Crystal, Space group, Functional, Remark, Result
Sr2AuAs, No. 166, PBEsol, -, GH 15.96 GPa; Young's modulus (Voigt–Reuss–Hill average) 40.79 GPa; c11 69.70 GPa; c12 21.66 GPa; c13 29.36 GPa; c33 25.94 GPa
InGa7Sb8, No. 216, PBEsol, -, GH 26.96 GPa; Young's modulus (Voigt–Reuss–Hill average) 68.46 GPa; c11 76.02 GPa; c12 36.26 GPa; c44 33.07 GPa; highest zone-center phonon frequency of the computed cell 210.6 cm-1
Mg2Pd3Zn, P4/mmm, SevenNet-0 (machine-learned potential), doubtful: it relaxed to a cell whose proportions differ from the given one's by over 8%, GH 21.79 GPa; Young's modulus (Voigt–Reuss–Hill average) 61.30 GPa; c11 119.5 GPa; c12 100.8 GPa; c13 106.7 GPa; c33 123.0 GPa
Mg3NbN3, Cmcm, r2SCAN, -, GH 52.80 GPa; Young's modulus (Voigt–Reuss–Hill average) 136.3 GPa; highest zone-center phonon frequency of the computed cell 831.7 cm-1; Poisson's ratio from the Hill-averaged bulk and shear moduli 0.290; longitudinal acoustic velocity (polycrystalline average) 6.897 km s⁻¹; polycrystalline transverse sound velocity 3.748 km s⁻¹